DFT results

Formula	System	Theory	Remark	Log10 of the uptake rate on H-terminated Si(110) over that on HfO2 (250 °C)
Si(110), with one H on each top Si atom versus amorphous HfO2 with 6.7 OH per nm²	initial uptake of MoO2Cl2 after the inhibitor butanethiol (100 Pa; a layer with a one-molecule gap in each cell wherever it stays), precursor gas at 10 Pa	transition-state theory on r²SCAN+rVV10 (no better than guessing on published processes)	this method missed its lab check on sticking probabilities; first steps on ideal surfaces, not a film's selectivity; one patch of a glass that a learned potential made; this approach missed its lab check on selectivity; uptake on H-terminated Si(110) is rough	-10.5